Computed values

Crystal  Symmetry  System  Functional  Remark  Result  experiment
cubic AlP  -  -  PBE0  -  theoretical max. energy gap near E$_{F}$ 3.125 eV; theoretical E$_{gap}$ (HOMO-LUMO) 3.125 eV  band gap = 2.45 eV (300 K)
In$_{3}$NPSb  P3m1, no. 156  (11$\bar{2}$0) surface plane, 4.0 Å slab  PBEsol  -  ionization energy 5.15 eV  -
LaSc$_{2}$RuO$_{6}$  R3, no. 146  -  HSEsol  doubtful  theoretical max. energy gap near E$_{F}$ 2.272 eV  -
InGa$_{4}$AlN$_{6}$  P3, no. 143  -  PET-OMAD-S (machine-learned potential)  -  mean atomic volume 11.8 Å³ per atom  -
YScGaN$_{3}$  P3m1, no. 156  C$_{\mathrm{N}}$ defect (next to 3 Ga and 3 Sc), 1/12 substitution  HSE06  doubtful  theoretical max. energy gap near E$_{F}$ 0.534 eV; net magnetic moment of the simulation cell (spin only) 0.999 μB  -
BiNbO$_{4}$  I4$_{1}$/amd, no. 141  -  PBEsol  -  formation energy from the elements -2.11 eV per atom  -
TaC  -  (11$\bar{2}$0) thin film, ca. 8 Å thick, outermost tantalum exchanged for vanadium  AM05  doubtful  electronic DOS in a window of about ±0.2 eV centered on the Fermi energy 0.391 states/eV per atom  -
PdNb$_{2}$S$_{6}$  C2/m, no. 12  -  r²SCAN+D3(BJ)  -  mean interlayer d-spacing 5.802 angstrom  -
Hf6In5  P63/mmc  -  PBE  -  electronic DOS in a window of about ±0.4 eV centered on the Fermi energy 0.912 states/eV per atom  -
TiNiAl$_{4}$  Amm2, no. 38  (010) surface plane, 7.8 Å slab  PBE  doubtful: it includes the strain energy of another functional's geometry  specific surface energy 1.47 J/m^2  -
CaZn$_{2}$As$_{2}$  P$\bar{3}$m1, no. 164  Sb$_{\mathrm{Zn}}$ defect, 1/12 substitution  PBE  -  substitution energy 2.53 eV  -
NbSnS4  P3m1  neutral Sn interstitial, 24-atom cell, from the pure elements  r²SCAN+D3(BJ)  -  energy of formation 0.60 eV  -
Ga3P2As  P3m1  (11-20) surface, 5.8 Å film  PBEsol  -  electron affinity χ 5.01 eV  -
SrCl$_{2}$  Pnnm, no. 58  (010) surface plane, 16.6 Å slab  HSE06@PBE  -  electron affinity χ 2.15 eV  -
AgAsO$_{2}$  C2, no. 5  (001) surface plane, 12.6 Å slab  PBEsol  -  ionization energy 5.18 eV  -
Sr$_{2}$Pd$_{3}$Pt  R$\bar{3}$m, no. 166  -  PET-OMat-S (machine-learned potential)  -  formation energy from the elements -0.70 eV per atom  -
Ga2TeSe  P3m1  neutral Te vacancy (site 2 of 2), 32-atom cell, from the pure elements  SCAN  doubtful: it includes the strain energy of another functional's geometry  energy of formation 2.45 eV  -
ZnSiPAs  R3m, no. 160  (11$\bar{2}$0) surface plane, 3.8 Å slab  LDA  -  mean nearest-neighbour distance 2.210 angstrom; slab thickness d between the centres of the outermost atoms 2.605 angstrom; shortest interatomic distance d$_{min}$ 2.149 angstrom  -
MnSb  P6$_{3}$/mmc, no. 194  (10$\bar{1}$0) surface plane, 10.3 Å slab  PBEsol  -  work function Φ 4.60 eV  -
SnSi$_{7}$C$_{6}$Ge$_{2}$  Pm, no. 6  Fe$_{\mathrm{Si}}$ defect (site 6 of 7), doped with 7.14% iron  r²SCAN+rVV10  doubtful: the cells may differ in a second way, such as a distortion that only some of them made, so their differences needn't come from the stated change  net magnetic moment of the simulation cell (spin only) 2.911 μB; maximum atom-resolved spin moment 2.306 μB  -
PtNiSi$_{2}$  Pmn2$_{1}$, no. 31  -  WC  -  formation energy from the elements -0.60 eV per atom  -
LiCuIn$_{4}$  I422, no. 97  -  PBE  -  formation energy from the elements -0.08 eV per atom  -
zabuyelite (Li$_{2}$CO$_{3}$)  C2/c, no. 15  (001) surface plane, 5.6 Å slab  optB88-vdW  -  electron affinity χ 1.32 eV  -
MnP-type ZrTe  Pnma, no. 62  (001) surface plane, 10.6 Å slab  PBE  -  work function Φ 3.77 eV  -